Computed values

r²SCAN predicts that Ag3IO6 in C2/m has an energy separation ΔE to the next valence band of 0.16 eV.
r2SCAN+rVV10 gives Cs2AgNpI6 in P-3m1 a net spin moment of 0.4 μ_B/atom.
r²SCAN predicts that BaGdB₁₂ in P4/mmm, no. 123 has a Gd-site V_zz of 0.54 ×10²¹ V/m², an electric field gradient asymmetry η at the gadolinium nucleus of 0.99, an abs(C_Q) for Gd of 16.4 MHz and a frequency of the uppermost Gd NQR line of 9.46 MHz.
r²SCAN predicts that BaMg₅Au₂ in Immm, no. 71 has a stiffness coefficient c44 of 15.8 GPa, a stiffness coefficient c55 of 22.6 GPa and a stiffness coefficient c66 of 30.5 GPa.
r²SCAN gives MgNb2Pd9 in P4/mmm an average Bader charge of Mg of 1.60 e, an average Bader charge of Nb of 1.51 e and an average Bader charge of Pd of -0.51 e.
HSE06 gives SrAc₂H₈ in Immm, no. 71 a theoretical VBM–CBM gap of 2.4 eV.
r2SCAN+rVV10 predicts that C7H7NO5U in P-1 has a stiffness coefficient c44 of 7.0 GPa, a stiffness coefficient c55 of 12.4 GPa, a stiffness coefficient c66 of 16.2 GPa, a stiffness coefficient c14 of -3.6 GPa, a stiffness coefficient c15 of -3.1 GPa and a stiffness coefficient c16 of -8.8 GPa.
r²SCAN predicts that ScIr₃B₄ in P6₃/m, no. 176 has a formation energy from the elements of -0.6 eV per atom.
r2SCAN+rVV10 predicts that RbAt in Fm-3m, no. 225 has a Rb–At nearest-neighbor distance of 3.73 Å.
r²SCAN predicts that ScZrFeSi2 in C2/m has a Si 3p electron count per atom (filled states) of 3.1 and a silicon 3p band centre (filled states only, Fermi level at zero) of -3.30 eV.
r²SCAN gives HfTaSb in I4/mmm, no. 139 an absorption cross section per particle volume (C_abs/V) for a small sphere immersed in water, 400 to 700 nm of 14 μm²/μm³ and an absorption cross section per particle volume (C_abs/V) for a small sphere immersed in water, 700 to 1350 nm of 5.2 μm²/μm³.
r2SCAN+rVV10 gives Sc₄SnSbTe₂ in P2/m, no. 10 a N_5p(E_F) of Te in states/(eV·Te atom) of 0.049.